DFT results

We ran r2SCAN on Mg at the Ir(111)/TiN(111) coincidence interface with Ti-terminated TiN (1 solute per 1.02 nm², 16:13 surface unit cell match, twist angle 13.9°, TiN strain 0.8% and 0.8%) (remark: not checked against measurements; an idealized interface, with no sites tried inside the TiN; the conductor would break within itself first) and found that its free-surface segregation energy of a solute from a substitutional site in bulk Ir to the TiN fracture surface (negative if bound) is 0.57 eV.
When Al solute atom at a CSL interface of Ir(111) and Ti(0001) (A = 1.02 nm² per solute, coincidence lattice of 16:13 surface meshes, azimuthal rotation 13.9°, Ti strained by 2.7% and 2.7%) is calculated with r2SCAN (remark: not checked against measurements; an idealized interface, with no sites tried inside the Ti; the interface's composition is only metastable; a lower structure may exist; the conductor would break within itself first), the impurity segregation energy at the cleaved Ti surface with respect to a substitutional site in the Ir bulk (negative values favour segregation) is 1.74 eV.
When Mo at the Σ9 (221)[1-10] symmetric tilt grain boundary in fcc Ir (one solute atom per 0.89 nm²) is calculated with r2SCAN (remark: not checked against measurements), the segregation energy to the free surface, referenced to a substitutional solute in bulk Ir, most favourable site on either fracture surface (negative favours segregation) is -0.41 eV.